Computed values

| Formula | Space group | System | Theory | Remark | Electron effective mass [m0] |
|---|---|---|---|---|---|
| ScSbO4 | Cmmm | - | LMBJ | - | 0.45 |
| Rb2P2SO5 | Imm2 | - | DFT-PBEsol | - | 0.59 |
| BaScGaTe4 | P-42m | - | DFT-r2SCAN | - | 0.79 |
| K3Ag3P2 | R-3m | - | r2SCAN+D4 | - | 0.30 |
| GaVO4 | I-4 | - | LDA+U | - | 2.14 |
| Cd2HgZnS4 | R3m | - | HLE17 | - | 0.18 |
| Li2Be2PAs | P-6m2 | - | DFT-PBEsol | - | 0.25 |
| B1 CsF | - | +2.25% biaxial strain parallel to (001), zero out-of-plane strain | vdW-DF2 | - | 0.42 |
| Na2LiN9 | C2/m | - | vdW-DF2 | - | 1.58 |
| KRb3Ge2As4 | Cm | - | DFT-r2SCAN | - | 1.05 |
| Ba4Tl3InSb4 | Cm | - | DFT-r2SCAN | doubtful | 0.48 |
| Cs2Rb2BeAsP | R3m | - | DFT-PBEsol | - | 0.27 |
| Au2MnZrSe4 | Fmm2 | - | DFT-PBEsol | - | 0.26 |
| NaLiZnTe2 | P3m1 | - | DFT-r2SCAN | - | 0.15 |
| K4SiGeP4 | I222 | - | DFT-PBEsol | - | 0.96 |
| Cs4Au2HCl | P2/m | - | LMBJ | doubtful | 0.72 |